Simulation summary

a-InGaZnO₄ at a surface coverage of 6.9 OH/nm², reaction OH* + MeOH → OMe* + H2O (surface group's replacement), 1.16 nm² cell; transition-state theory on RPBE//r2SCAN+rVV10 (remark: not checked against measurements; one patch of a glass that a learned potential made; the barrier may be largely the molecule's release from another site); decadic logarithm of the rate of passage over the barrier (s⁻¹ per empty site) starting from gas at 1 Torr and 100 °C -9.2; decadic logarithm of the rate of passage over the barrier (s⁻¹ per empty site) starting from gas at 1 Torr and 200 °C -7.3; decadic logarithm of the rate of passage over the barrier (s⁻¹ per empty site) starting from gas at 1 Torr and 300 °C -6.0; decadic logarithm of the rate of passage over the barrier (s⁻¹ per empty site) starting from gas at 1 Torr and 400 °C -5.1; decadic logarithm of the unimolecular rate constant (s⁻¹) for reaction of the adsorbed complex at 100 °C 0.7; decadic logarithm of the unimolecular rate constant (s⁻¹) for reaction of the adsorbed complex at 200 °C 2.9
4H-SiC, K_Si center, 4H polytype, quasi-cubic (k) Si site, charge +1, 2 unpaired electrons, no free-carrier scattering, averaged over directions; r2SCAN + T-matrix and Boltzmann transport (remark: this method missed its lab check on dopants that give free carriers; the defect's scattering is probably a little low; leaves out scattering by the defect's spin or reorientation); phonon thermal conductivity at 300 K and a defect density of 1 × 10¹⁷ cm⁻³ 425 W/m·K; κph (T = 300 K, n_def = 1 × 10¹⁸ cm⁻³) 399 W/m·K; κ_lat(300 K) at a defect concentration of 1×10¹⁹ cm⁻³ 311 W/m·K; lattice contribution to the thermal conductivity at 300 K with 1 × 10²⁰ defects per cm³ 162 W/m·K
amorphous GeSe₂ network, reaction Ge-Se + HF → Ge-F + H-Se of one molecule with one Ge-Se bond, at one 2.41 Å bond picked as typical, with the attacked Ge bonded to 4 Se, and the leaving Se to 2 Ge at an angle of 103° to the bond; PBE0-D3(BJ) on r2SCAN+rVV10 geometries (remark: barely checked against measurements; a learned potential made the glass; probably about 0.2 eV too low, to judge by coupled cluster on molecules; includes a lasting rearrangement of the glass; a higher saddle may lie on the way); relative TS energy ΔETS (w.r.t. the gas-phase reactant and guest-free glass) 1.22 eV
β-Si3N4 (space group P63/m), Hf on Si's site next to a vacancy of N, charge 0, spin 1/2, on the N site with 3 Si at a mean 1.73 Å, about Cs symmetry, nucleus: Hf with 4 N at 2.01 to 2.74 Å, part of the defect and with the most spin; HSE (remark: hardly checked against measurements for such a metal; the orbital term is left out, and may be large; the isotropic part lacks core polarization); smallest-magnitude principal value of the ¹⁷⁷Hf hyperfine tensor -9.22 MHz; ¹⁷⁷Hf A-tensor eigenvalue of intermediate magnitude 20.3 MHz; ¹⁷⁷Hf A-tensor eigenvalue of largest magnitude -26.4 MHz
parallel bilayer of GaSe-type AlS on HfS2 in AbC CaaC stacking, sites lettered from the bottom, anions in capitals, strained to a common lattice; HSE06-D3(BJ) on r2SCAN+rVV10 geometries (remark: not checked against measurements); potential step (top vacuum minus bottom vacuum) 70.3 mV
GaAs, Sn_Ga-S_As pair, in its lowest form at each charge; DD-r2SCAN (remark: the pair may not be bound); (2+/0) charge transition level above the VBM 0.85 eV; pressure coefficient of the (+2/0) transition level relative to the valence band maximum -1 meV/GPa; pressure coefficient of EC − ε(+2/0) 115 meV/GPa
MFM capacitor at V = 0 (film: Pca21 ZrO₂ (001), both electrodes: Hf (0001)), 8 cation planes thick, hcp Hf strained to fit the film, abrupt single-domain model, polarization counted from cubic fluorite; LDA on r2SCAN+rVV10 geometries (remark: the same calculation in r2SCAN+rVV10 missed its lab check; includes any change in the interface's bonding); ΔφBn on switching P from pointing toward the electrode to pointing away from it 0.15 eV
single Ru adatom at the triangular-microfacet B-type step edge of Ru(0001), Ni-substituted at every third edge site; transition-state theory on r2SCAN+rVV10 with PBEsol's prefactor (remark: this method missed its lab check on barriers; the program warned about an electronic state; functionals disagree on its spin; the slab's magnetism may be an artefact; the added element's arrangement is assumed; the prefactor is assumed, and may be tenfold off); per-path rate constant for interlayer exchange down the step at 25 °C 4.8e+07 s⁻¹; per-path rate constant for interlayer exchange down the step at 100 °C 4.5e+08 s⁻¹; per-path rate constant for interlayer exchange down the step at 250 °C 5.8e+09 s⁻¹; per-path rate constant for interlayer exchange down the step at 400 °C 2.4e+10 s⁻¹
corundum (Al₂O₃), N_O-Cl_O pair, charge +1, spin 1/2, about C1 symmetry, nucleus: Al with 5 O at 1.85 to 2.00 Å and 1 N at 1.91 Å, 1.91 Å from the atom with the most spin; PBEsol on HSE06 geometries; ²⁷Al nuclear quadrupole coupling constant (NQCC) -5.62 MHz; N↑ − N↓ in the atom's Voronoi cell 0.004 electrons
tin-doped P6₃mc InN with 1.39% substitution on the indium sublattice (4.5×10²⁰ dopant atoms/cm³), periodic array of neutral dopants, at the undoped r2SCAN lattice, no spin-orbit coupling; r²SCAN (remark: not checked against measurements); ΔE_VBM (doped minus undoped, host cores aligned) -0.024 eV; remaining spectral weight at the top of the valence band 99 %; Sn contribution to the valence band maximum 0.1 %
VC (space group No. 225), in tension along [100], other stresses relaxed; GGA-PBEsol (remark: past the first instability in r2SCAN); Cauchy stress at 5% tensile strain 25.0 GPa; Cauchy stress at 7.5% tensile strain 32.7 GPa; Cauchy stress at 10% tensile strain 38.0 GPa; Cauchy stress at 12.5% tensile strain 41.2 GPa; Cauchy stress at 15% tensile strain 42.7 GPa; Cauchy stress at 17.5% tensile strain 43.0 GPa
amorphous HfO₂ film on amorphous SiO₂, O atom (bonded to 1 Si at 1.59 Å and 1 Hf at 2.02 Å with an angle of 160°; 5.0 Å from the defect's centre; 0.2 Å into the amorphous SiO2 from the interface) at interstitial O (charge -2; 1.4 Å into the amorphous SiO2 from the interface) in a stack; PBEsol ΔSCF on HSE06 geometries (remark: atoms' shifts narrowly missed their lab check; one small model of the interface; includes a wider rearrangement of the stack; a lower structure may be missing); change in the same atom's O 1s binding energy on introducing the defect -0.34 eV; initial-state part of the defect-induced O 1s BE shift (same atom, with vs. without the defect) -0.38 eV; O 1s chemical shift due to final-state effects, relative to the same atom in the defect-free system 0.04 eV